Computed values

| compound | space group | case | functional | result |
|---|---|---|---|---|
| B2 CoFe | Pm-3m | (110) surface, 6.0 Å film | WC | N(E) within ~0.2 eV of E_F 0.751 states/eV per atom; spin polarisation near the Fermi level -58.55 %; highest spin moment of any atom 2.904 Bohr magnetons |
| MgZnSiS4 | Imma | - | DFT (r2SCAN) | crystal density 3.105 g/cm^3; avg. NN distance r_NN 2.349 Å; a-axis length 7.113 Å; unit cell dimension b 7.194 Å; c 10.29 Å; mean nearest-neighbour (NN) distance of silicon for a coordination number of 6 2.355 Å |